DFT results

## monoclinic zirconium dioxide (P21/c, monoclinic), interstitial C atom, charge -1, spin 1/2, about C1 symmetry, nucleus: Zr with 7 O at 2.13 to 2.33 Å and 1 C at 2.19 Å, 2.19 Å from the atom with the most spin
DD-PBE0 on HSE06 geometries results
remark: this charge is never the stable one; the isotropic part is numerically unsure by about 3 MHz; the isotropic part lacks core polarization
⁹¹Zr Fermi contact term A_iso: -9.09 MHz

## adsorbed CH2C(N)CH2O on Cu(111)
r²SCAN+rVV10//rev-vdW-DF2 results
remark: the same calculation in rev-vdW-DF2 missed its lab check
formation energy relative to CH4(g), NH3(g), H2O(g) and H2(g): 4.89 eV

## reactant complex of the gas-phase ligand exchange TiCpCl3 + Al(CH3)3 → Ti(CH3)CpCl2 + Al(CH3)2Cl, singlet
ωB97M-V//ωB97X-D3(BJ) results
remark: not checked against measurements
H_rel (298 K, separated reactants as zero): -39.4 kJ mol⁻¹

## w-CoO(0001) with a bridging OH density of 5.7 × 10¹⁴ cm⁻² (Co native oxide model), reaction [C4H9S]* + HfCl4 → Cl* + [C4H9S]HfCl3 at a full inhibitor layer of butanethiol (bound by BuSH + OH* → C4H9S* + H2O; 5.7 per nm²), 1.40 nm² cell
r²SCAN+rVV10 results
remark: not checked against measurements; from a constrained structure, not a true saddle
apparent barrier (transition state vs. separated reactants): 2.53 eV
Ea from the adsorbed state: 2.85 eV

## reduced-density amorphous InGaZnO4 (ρ = 4.75 g cm⁻³), In atom (bonded to 5 O at 2.05 to 2.37 Å), defect-free, quenched sample 2
LAK on r²SCAN geometries results
remark: such values missed their lab check, which had only other elements; a learned potential made the glass
¹¹⁵In nuclear quadrupole coupling constant (C_Q): 134 MHz

## amorphous indium zinc oxide with an atomic In:Zn ratio of 1:2, Zn atom (neighbours O at 1.96, 1.96, 2.00 and 2.00 Å; H at 1.69 Å; nearest metal Zn at 2.96 Å; 1.69 Å from the defect) at interstitial H (charge 0; as H on metal; nearest metals Zn at 1.7 Å, In at 2.1 Å, In at 2.5 Å, Zn at 2.9 Å and Zn at 3.0 Å)
LAK on r²SCAN geometries results
remark: a learned potential made the glass; the structure isn't a minimum in HSE06; this form is never the stable one in HSE06
site-projected s spin magnetisation (PAW sphere): -0.014 electrons
p-projected spin density integrated over the atomic PAW sphere: -0.011 electrons
spin-up minus spin-down d occupation in the atom's PAW sphere: 0.101 electrons

## bare NiAl(110), O atom (bonded to N, and to Al of the surface) of intact adsorbed Co(CO)3(NO), coverage 1.08 per nm²
RPBE ΔSCF on r²SCAN+rVV10 geometries results
remark: its lab check passed, but had no case like this
binding energy Eb of the oxygen 1s level with respect to the Fermi energy after calibration to one experimental line: 530.37 eV

## reaction MoH2Cp2* → MoH2(cyclo[CCHCHCHCH])(Cp)* + H* on Mo(110) precovered with 1.1 (Cp) per nm², 1.75 nm² cell
RPBE//rev-vdW-DF2 results
remark: the clean surface's value is doubtful
ΔΔE_TS (covered − clean, each vs. gas phase): 0.46 eV

## the reaction SiH2F* → SiHF* + H* on Si-terminated CoSi2(111)
rev-vdW-DF2 results
remark: this method missed its lab check
reaction barrier measured from the adsorbed reactant: 0.17 eV

## the reaction 21 CuAl2(s) + Cu(hfac)2(g) → 4/3 Al2O3(s) + 10/3 Al4C3(s) + 4 AlF3(s) + 22 CuAl(s) + H2(g), hfac: hexafluoroacetylacetonate
optB88-vdW//rev-vdW-DF2 results
remark: this method missed its lab check, putting depositions too far uphill
electronic reaction energy ΔEr: -56.62 eV
Gibbs free energy of reaction at 200 °C and 1 bar partial pressure of each gas: -54.59 eV
Gibbs free energy of reaction at 300 °C and 1 bar partial pressure of each gas: -54.05 eV
Gibbs free energy of reaction at 400 °C and 1 bar partial pressure of each gas: -53.50 eV

## gaseous Ir(C4H6), name: (butadiene)iridium
B2GP-PLYP-D3(BJ)//ωB97X-D3(BJ) results
remark: not checked against measurements
VIE: 6.40 eV
adiabatic IE: 6.18 eV
vertical first electron affinity: 0.52 eV
adiabatic electron affinity (AEA): 1.18 eV
vertical detachment energy (VDE) of the anion: 1.26 eV

## second intermediate in the aqueous cleavage of the Ge-Ge bond of GeH2F-GeH3 (a cluster model of germanium) by water, 3 further explicit waters, in pure water, associative path; at this point: with the bond broken and a new group on the center
B3LYP-D4/C-PCM results
germanium–germanium separation along the bond to the leaving group: 4.659 Å
d(Ge–O) of the new bond: 1.791 Å
angle between the newly bound group and the leaving group at the reaction center: 46 degrees